DFT results

PBEsol gives the (110) surface of Sn3Si [I-42d] (5.6 Å film) a surface energy σ of 0.41 J/m2. PBEsol predicts that a neutral Zn vacancy (site 2 of 2) in 4H-ZnS [P63mc] (32-atom cell, S-rich) has an E_f of 2.39 eV. PBEsol predicts that silver replacing copper (Ag_{Cu}) in Al₄CuPt [P4/mmm] (substituted fraction x = 1/4) has a lattice parameter along the a axis of 4.146 Å, a c-axis lattice parameter of 5.848 Å, a mean dopant-site bond length (CN = 8) of 2.619 Å and a volumetric strain based on volume per atom of 1.884 %. PBEsol gives the (0001) facet of ilmenite-type NiMnO₃ [R3̄] (film 9.1 angstroms in thickness) (remark: not the ground state; doubtful) a WF of 5.08 eV.